DFT results

Calculations on Sn₂AuPt₉ [P4/mmm] with HSE06 yield an E_form of -0.33 eV atom⁻¹.
Calculations on InPt₂Zr [P4₂/mmc] with HSE06 (remark: doubtful: it includes the strain energy of another functional's geometry) yield an E_form of -0.87 eV atom⁻¹.